Computed values

r²SCAN+rVV10 run on triclinic AuInSe2 (P-1) finished: incompressibility = 29 GPa
r²SCAN+U run on Tl2CdNiF6 (Fm-3m) finished: Ni-site μ_spin magnitude (incl. SOC) = 1.75 μ_B